Hg3Tl4Pb (Im-3m) by r2SCAN -> D_calc 11.71 g/cm³, signed distance to the hull of all other phases (positive above) 16 meV atom⁻¹, E_coh 1.57 eV atom⁻¹, DOS at E_F 0.43 per eV per atom
Li3MgGe3O8 (R-3m) by r2SCAN -> D_calc 4.49 g/cm³, signed distance to the hull of all other phases (positive above) 281 meV atom⁻¹, E_coh 4.59 eV atom⁻¹, DOS at E_F 0.10 per eV per atom
Sr4LaBiTe4 (I4/m) by r2SCAN -> D_calc 5.34 g/cm³, signed distance to the hull of all other phases (positive above) 38 meV atom⁻¹, E_coh 4.11 eV atom⁻¹
Hf3Zr4GeO16 (P-42m) by HSE06 -> D_calc 7.77 g/cm³, signed distance to the hull of all other phases (positive above) 25 meV atom⁻¹
GaHf5N8 (F-43m) by PBEsol -> D_calc 10.02 g/cm³, signed distance to the hull of all other phases (positive above) 177 meV atom⁻¹, DOS at E_F 0.65 per eV per atom
CrTi2V2O8 (P1) by r²SCAN+U -> D_calc 4.64 g/cm³, signed distance to the hull of all other phases (positive above) 22 meV atom⁻¹
Li3W2N4 (P-6m2) by r2SCAN -> D_calc 8.98 g/cm³, signed distance to the hull of all other phases (positive above) 75 meV atom⁻¹, E_coh 5.19 eV atom⁻¹, DOS at E_F 0.17 per eV per atom
Zr4O7F (Imm2) by r2SCAN -> D_calc 5.19 g/cm³, signed distance to the hull of all other phases (positive above) 112 meV atom⁻¹, E_coh 7.22 eV atom⁻¹
CsW(O2)F5 (C2) by r²SCAN+rVV10 -> D_calc 4.88 g/cm³, signed distance to the hull of all other phases (positive above) 96 meV atom⁻¹, E_coh 4.71 eV atom⁻¹
Sr2BiI (R-3m) by r²SCAN+rVV10 -> D_calc 5.27 g/cm³, signed distance to the hull of all other phases (positive above) 14 meV atom⁻¹, E_coh 3.44 eV atom⁻¹
V3BeN (Cmcm) by r2SCAN -> D_calc 5.60 g/cm³, signed distance to the hull of all other phases (positive above) -12 meV atom⁻¹, E_coh 5.27 eV atom⁻¹, DOS at E_F 0.47 per eV per atom
Fe3GaGeTe3 (R3m) by r2SCAN -> D_calc 6.23 g/cm³, signed distance to the hull of all other phases (positive above) 32 meV atom⁻¹, E_coh 3.60 eV atom⁻¹, DOS at E_F 0.33 per eV per atom
CoScTe (F-43m) by PBEsol -> D_calc 7.22 g/cm³, signed distance to the hull of all other phases (positive above) -16 meV atom⁻¹
Fe2Al3Ti5N10 (P3m1) by r2SCAN -> D_calc 4.74 g/cm³, signed distance to the hull of all other phases (positive above) 39 meV atom⁻¹, E_coh 6.04 eV atom⁻¹, DOS at E_F 0.26 per eV per atom
MgCdSi2As2P2 (P1) by r2SCAN -> D_calc 3.78 g/cm³, signed distance to the hull of all other phases (positive above) 5 meV atom⁻¹, E_coh 3.44 eV atom⁻¹
Ti3Sn7O20 (Cmmm) by r2SCAN -> D_calc 6.18 g/cm³, signed distance to the hull of all other phases (positive above) 30 meV atom⁻¹, E_coh 5.40 eV atom⁻¹
Sn2Ge3PI (Fdd2) by r2SCAN -> D_calc 5.44 g/cm³, signed distance to the hull of all other phases (positive above) 176 meV atom⁻¹, E_coh 3.22 eV atom⁻¹
Zr2Nb2C3O (R-3m) by r2SCAN -> D_calc 7.32 g/cm³, signed distance to the hull of all other phases (positive above) 104 meV atom⁻¹, E_coh 7.53 eV atom⁻¹, DOS at E_F 0.27 per eV per atom
WMoTe2S2 (Pmc2_1) by r²SCAN+rVV10 -> D_calc 7.74 g/cm³, E_coh 4.75 eV atom⁻¹
Sr2IrTeO6 (C2/m) by r2SCAN -> D_calc 7.42 g/cm³, signed distance to the hull of all other phases (positive above) 201 meV atom⁻¹, E_coh 4.81 eV atom⁻¹, DOS at E_F 0.22 per eV per atom
CaHfNi2Sb2 (P-4m2) by r2SCAN -> D_calc 8.06 g/cm³, signed distance to the hull of all other phases (positive above) 0 meV atom⁻¹, E_coh 4.57 eV atom⁻¹
NbMo2Ga (Fm-3m) by r2SCAN -> D_calc 9.30 g/cm³, E_coh 5.09 eV atom⁻¹, DOS at E_F 0.897 per eV per atom
HgC6 (P6/mmm) by r²SCAN+rVV10 -> D_calc 4.40 g/cm³, E_coh 6.64 eV atom⁻¹, DOS at E_F 0.005 per eV per atom
HfSbTe (P4/nmm) by r2SCAN -> D_calc 9.42 g/cm³, signed distance to the hull of all other phases (positive above) 210 meV atom⁻¹, E_coh 4.25 eV atom⁻¹, DOS at E_F 0.43 per eV per atom